Calculated properties

When Re at the Σ11 (113)[1-10] symmetric tilt grain boundary in bcc Mo (substituting for Mo 1.1 Å from the boundary plane, one solute atom per 0.99 nm²) is calculated with DFT-r2SCAN (remark: this method missed its lab check), the segregation energy relative to a substitutional site in bulk Mo (negative = favorable segregation) is -0.25 eV.